Simulation summary

Within HSE06+BSE, Na2SnF6 in P-31m is found to have a binding energy of the lowest direct exciton of 2.904 eV, an energy of the lowest bright exciton of 5.089 eV and a refractive index at 589 nm with excitons of 1.473. C4H12F4O2S2Pb2 in P-1 (at 4.5 GPa) was studied in HSE06+BSE, where its binding energy of the lowest direct exciton equals 1.028 eV, its energy of the lowest bright exciton equals 4.223 eV and its refractive index at 589 nm with excitons equals 1.960. Within G0W0+BSE, Sc2VAsO8 in Amm2 (+2.25% biaxial strain in the (001) plane, other dimensions held) is found to have a binding energy of the lowest direct exciton of 1.290 eV, an energy of the lowest bright exciton of 4.470 eV, a reflectance at 589 nm of 10.93 % and a refractive index at 589 nm of 1.988. Within HSE06+BSE, PbSbF5 in Cc is found to have a binding energy of the lowest direct exciton of 0.967 eV, an energy of the lowest bright exciton of 4.855 eV and a refractive index at 589 nm with excitons of 1.975. NaLiGeTeO6 in R3 was studied in HSE06+BSE, where its binding energy of the lowest direct exciton equals 1.217 eV, its energy of the lowest bright exciton equals 4.641 eV, its onset of strong absorption (10 per μm) equals 4.527 eV, its reflectance at 589 nm equals 9.301 % and its refractive index at 589 nm equals 1.878. Within G0W0+BSE, GaPO4 in P6222 is found to have a binding energy of the lowest direct exciton of 1.266 eV and a refractive index at 589 nm with excitons of 1.529. In experiments on GaPO4 (cristobalite type), the refractive index is 1.56 (at 589 nm). SiF4 in Fdd2 was studied in HSE06+BSE, where its binding energy of the lowest direct exciton equals 3.438 eV, its energy of the lowest bright exciton equals 7.644 eV and its refractive index at 589 nm with excitons equals 1.365. Within HSE06+BSE, KIF6 in R-3m is found to have a binding energy of the lowest direct exciton of 2.365 eV, an energy of the lowest bright exciton of 2.776 eV, an onset of strong absorption (10 per μm) of 2.668 eV, a reflectance at 589 nm of 7.314 % and a refractive index at 589 nm of 1.741.